Simulation summary

the oxygen monovacancy in the near-interface region of nitrogen-incorporated SiO<sub>2</sub> on the 4H-SiC polar faces (in a-SiO<sub>2</sub> at a distance of 5.5 Å from interface 1, where the 4H-SiC (0001) Si face meets nitrided SiO<sub>2</sub>, position coordinated to 2 Si) was studied in r²SCAN (remark: one site in one model; a metastable level in HSE06; not converged with the cell's size; the same calculation in HSE06 missed its lab check), where its Fermi level above the 4H-SiC VBM at which charge states +2 and +1 have equal formation energy equals 0.53 eV.